{"formula": "WSi2(101)/SiS2(110) interface, fit 3", "xc": "r²SCAN+rVV10", "shortest interfacial contact distance [Å]": 2.87, "interface dipole [eV]": 0.425}
{"formula": "VN(100)/cubic CdSe(100) interface", "xc": "r²SCAN+rVV10", "shortest interfacial contact distance [Å]": 2.38, "interface dipole [eV]": -0.572}
{"formula": "Nb2AlC(0001)/SiSe2(110) interface, fit 4", "xc": "r²SCAN+rVV10", "shortest interfacial contact distance [Å]": 2.53, "interface dipole [eV]": 0.115}
{"formula": "Fm-3m Ni(100) on I-42m Cu2CdGeSe4(001)", "xc": "r²SCAN+rVV10", "shortest interfacial contact distance [Å]": 2.31, "interface dipole [eV]": 0.104}